Computed values

Compound; Symmetry; System; Theory; Remark; Result; experimental value
AlCr(BO₃)₂; R3̄; -; r2SCAN+U; -; bulk modulus 221 GPa; -
TaMoO4; P2/c; -; r2SCANh; -; "largest atomic moment 1.62 μB; magnetisation 0.00 T"; -
Sr₂NiRuO₆; I4/m; -; DFT (r2SCAN); -; "density 6.05 g/cm³; energy above competing phases 43 meV/atom; cohesive energy 5.17 eV/atom; states at Fermi level 0.56 per eV per atom"; -
CoZnAl2; P42/mnm; -; DFT (r2SCAN); -; net magnetic moment 0.0 μB per atom; -
LuSc₂Pt₄In; R3m; -; DFT (r2SCAN); -; volume 18 Å³ per atom; -
CoFe₅O₈; F4̄3m; -; r2SCAN+U; -; volume 11 Å³ per atom; -
Fe2GeO5; P1; -; r2SCAN+U; -; formation energy -1.7 eV per atom; -
Ba₂AuN; P6₃/mmc; -; hybrid DFT (HSE06); -; calculated band gap 1.1 eV; -
double perovskite Ba₂CdWO₆; -; -; hybrid DFT (HSE06); -; net magnetic moment 0.0 μB per atom; -
GdCu₂MnO₆; C2/m; -; DFT (r2SCAN); -; "density 6.06 g/cm³; energy above competing phases 133 meV/atom; cohesive energy 4.98 eV/atom; states at Fermi level 0.56 per eV per atom"; -
InAl₄P₅; Pna2₁; -; a fit to the RPA's screening (on r2SCAN's bands); -; inverse range of the screening 1.20 Å⁻¹; -
K2NaAlF6; Fm-3m; -; DD-r2SCANH; -; calculated band gap 13.8 eV; -
monoclinic yttrium oxide; -; -; diffusion Monte Carlo on cohesion (with LDA's fixed nodes); -; cohesive energy by diffusion Monte Carlo 7.19 eV per atom; Y2O3 (Ia-3): cohesive energy 7.257 eV per atom (heats of formation)
MnNbI₄; P3̄m1; element: Nb; r2SCAN+U+V (U and V by linear response); -; largest moment of an atom by r2SCAN+U+V 4.67 μB; -
Na₂US₃; C2/m; -; r2SCAN+rVV10; the magnetic order is undecided; net magnetic moment 0.3 μB per atom; -
KNa₂AuH₅; I4/mcm; -; DFT (r2SCAN); -; formation energy -0.2 eV per atom; -
AgGaSi₂P₄; I4̄2m; -; HSEsol; -; "calculated least direct gap 1.31 eV; density 3.88 g/cm³; energy above competing phases 49 meV/atom"; -
Mg₂GaSi₂N₅; P2₁; -; DFT (r2SCAN); -; "density 3.77 g/cm³; energy above competing phases 32 meV/atom; cohesive energy 5.15 eV/atom"; -
Ag₂BeO₂; Ibam; -; hybrid DFT (HSE06); -; calculated band gap 2.4 eV; -
Lu2CoHfO6; P21/c; -; r2SCAN+U; -; formation energy -3.3 eV per atom; -
Ba₂AlSbO₆; Fm3̄m; -; DFT (r2SCAN); -; "density 6.81 g/cm³; energy above competing phases 6 meV/atom; cohesive energy 5.43 eV/atom"; -
TaNi₈; I4/mmm; -; DFT (PBE); -; volume 12 Å³ per atom; -
K₂Pd₃S₄; Fmmm; -; DFT (r2SCAN); -; volume 24 Å³ per atom; -
Li₅CrS₃; P4/nmm; -; DFT (r2SCAN); -; "largest atomic moment 3.59 μB; magnetisation 0.00 T; lead of parallel spins over the best other order -631 meV per magnetic atom"; -
Ba₆Mn₂PdTe₃O₁₈; P3̄m1; -; r2SCAN+U; -; "largest atomic moment 4.20 μB; magnetisation 0.00 T"; -
Ra₂AgO₃; Immm; -; DFT (r2SCAN); -; net magnetic moment 0.0 μB per atom; -
KCrCl3; Pnma; -; DFT (PBE); -; net magnetic moment 0.8 μB per atom; -
SrYb₄Si₅O₁₇; P2₁/m; -; DFT (r2SCAN); -; "density 5.70 g/cm³; energy above competing phases 1 meV/atom; cohesive energy 6.31 eV/atom"; -
SrCrSiO₄; C2/c; -; r2SCAN+U; -; volume 13 Å³ per atom; -
YbIr; Pm-3m; -; DFT (PBE); -; "shear modulus 35.3 GPa; Young's modulus 96 GPa"; -
Ba₂CrOsO₆; P6̄m2; -; r2SCAN+U; -; formation energy -2.4 eV per atom; -
Cs₂SiTe₃; C2/m; -; r2SCAN+rVV10; -; bulk modulus 12 GPa; -